In the lab, K2O (Fm-3m) shows a formation enthalpy of -86 kcal/mol, or -1.24 eV/atom (298 K). We ran HSE06 hybrid DFT on K2O (I4/mmm) and found that its heat of formation is -0.83 eV atom⁻¹.

When HfBrCl2 (Amm2) is calculated with r2SCAN+rVV10, the heat of formation is -1.84 eV atom⁻¹.

When Mn5FeP3 (Ama2) (no spin) is calculated with GGA-PBE, the heat of formation is -0.39 eV atom⁻¹.

We ran GGA-PBE on 2H-CuAlO2 and found that its heat of formation is -2.04 eV atom⁻¹.

Experimentally, Ni2B (tetragonal, I4/mcm) has a formation enthalpy of -63.8 kJ/mol (298 K). We ran r2SCAN meta-GGA on Ni2B (C2/m) (no spin) and found that its heat of formation is -0.27 eV atom⁻¹.

We ran GGA-PBE on LaIr3B2 (P6/mmm) and found that its heat of formation is -0.63 eV atom⁻¹.

We ran r2SCAN meta-GGA on LaMg3As3 (R3m) and found that its heat of formation is -1.06 eV atom⁻¹.

When TlNiCoSe2 (I-4m2) is calculated with r2SCAN meta-GGA, the heat of formation is -0.29 eV atom⁻¹.

When HfFe4Co (F-43m) is calculated with r2SCAN meta-GGA, the heat of formation is -0.06 eV atom⁻¹.

We ran HSEsol on CsLuSiS4 (C2/m) and found that its heat of formation is -1.54 eV atom⁻¹.

We ran r2SCAN meta-GGA on PaNiP (P-6m2) and found that its heat of formation is -1.17 eV atom⁻¹.

We ran r2SCAN meta-GGA on YbGa (I4/mmm) and found that its heat of formation is -0.62 eV atom⁻¹.

When LiFe3O5 (P2_1) is calculated with r2SCAN+U, the heat of formation is -1.68 eV atom⁻¹.

We ran r2SCAN+rVV10 on SrEuN (R3m) and found that its heat of formation is -0.83 eV atom⁻¹.

We ran r2SCAN+D4 on ClO (P-1) and found that its heat of formation is 0.07 eV atom⁻¹.

When SiF3 (C2/m) is calculated with r2SCAN+D4, the heat of formation is -3.12 eV atom⁻¹.